First-principles data

GGA-PBE gives MgZn5S6 (Cm) an enthalpy of formation of -0.90 eV atom⁻¹. LDA gives Hf4ZrTiSi2O16 (P-4m2) an enthalpy of formation of -3.59 eV atom⁻¹. GGA-PBE gives InAuO (P4222) an enthalpy of formation of -0.27 eV atom⁻¹. GGA-PBE gives LiPbP (P42/mmc, no. 131) an enthalpy of formation of -0.17 eV atom⁻¹. PET-MAD-S 1.6 (machine-learned potential) predicts that NaPSeTe (R3m, no. 160) has an enthalpy of formation of -0.34 eV atom⁻¹. PBE+U gives RbLi2MnO3 (Pmmn, no. 59) an enthalpy of formation of -1.83 eV atom⁻¹. GGA-PBE predicts that Ca3LaGe8 (P-4m2, no. 115) has an enthalpy of formation of -0.47 eV atom⁻¹. optB88-vdW gives Ge2Sn (I4/mmm, no. 139) an enthalpy of formation of 0.30 eV atom⁻¹. MACE-MPA-0+D3(BJ) (machine-learned potential) gives La5ScO9 (P3m1, no. 156) an enthalpy of formation of -3.63 eV atom⁻¹. GGA-PBEsol gives In7AlN6Sb2 (Pm) an enthalpy of formation of 0.03 eV atom⁻¹. GGA-PBEsol predicts that Li2MnF4 (Cmmm, no. 65) has an enthalpy of formation of -2.64 eV atom⁻¹. GGA-PBE gives HfZr2N3 (Cmmm) (remark: doubtful: it includes the strain energy of another functional's geometry) an enthalpy of formation of -1.78 eV atom⁻¹. PBE+D3(BJ) predicts that Au5HI4 (I4/mmm) has an enthalpy of formation of 0.02 eV atom⁻¹. GGA-PBEsol gives Li4VCO6 (C2, no. 5) an enthalpy of formation of -2.04 eV atom⁻¹. MS2 predicts that InPbSi (P63/mmc, no. 194) (remark: doubtful: it includes the strain energy of another functional's geometry) has an enthalpy of formation of 0.46 eV atom⁻¹. GGA-PBE predicts that In3B2As5 (R3m, no. 160) (remark: doubtful: it includes the strain energy of another functional's geometry) has an enthalpy of formation of 0.20 eV atom⁻¹.